Simulation summary

According to PBE0-D3(BJ)//ωB97X-D3(BJ), the gas-phase dissociative ionization e⁻ + Zr(NMe2)2 → Zr(NMe2) + NMe2⁺ (rearranged) + 2 e⁻ (remark: not checked against measurements; a ground state's spin is unsure) has a minimum energy thermochemically required for the reaction at 0 K of 9.75 eV. At the B2GP-PLYP-D3(BJ)//ωB97X-D3(BJ) level, the gas-phase ion-pair formation e⁻ + TiPh(OMe)3 → TiPh(OMe)2⁺ (rearranged) + OCH3⁻ + e⁻ (remark: not checked against measurements) shows a minimum energy thermochemically required for the reaction at 0 K of 9.09 eV. According to CCSD(T)//ωB97X-D3(BJ), the gas-phase dissociative ionization e⁻ + Rh(SiH3)(CO)3 → Rh(CO)3⁺ + SiH3 + 2 e⁻ (remark: not checked against measurements) has a minimum energy thermochemically required for the reaction at 0 K of 10.33 eV. According to PBE0-D3(BJ)//ωB97X-D3(BJ), the gas-phase dissociative ionization e⁻ + TiCl2(NMe2)2 → TiCl2(NMe2) + NMe2⁺ (rearranged) + 2 e⁻ (remark: not checked against measurements) has a minimum energy thermochemically required for the reaction at 0 K of 8.92 eV. At the B2GP-PLYP-D3(BJ)//ωB97X-D3(BJ) level, the gas-phase ion-pair formation e⁻ + Pt(CO)3(py) → Pt(CO)2(py)⁻ (as loosely held pieces) + CO⁺ + e⁻ (py: pyridine) (remark: not checked against measurements) shows a minimum energy thermochemically required for the reaction at 0 K of 14.19 eV. At the B2GP-PLYP-D3(BJ)//ωB97X-D3(BJ) level, the gas-phase DEA channel Sc(OAc)3 + e⁻ → Sc(OAc)2⁻ + OAc (remark: not checked against measurements) shows a minimum energy thermochemically required for the reaction at 0 K of 5.75 eV. According to B2GP-PLYP-D3(BJ)//ωB97X-D3(BJ), the gas-phase dissociative electron attachment e⁻ + PMe2(tBu) → PMe(tBu)⁻ + CH3 (remark: not checked against measurements) has a minimum energy thermochemically required for the reaction at 0 K of 2.30 eV. According to PBE0-D3(BJ)//ωB97X-D3(BJ), the electron-induced cleavage of a free Cr(CO)4(OH2) molecule into neutral Cr(CO)4, the H2O⁺ fragment ion and 2 outgoing electrons (remark: not checked against measurements) has a minimum energy thermochemically required for the reaction at 0 K of 13.42 eV.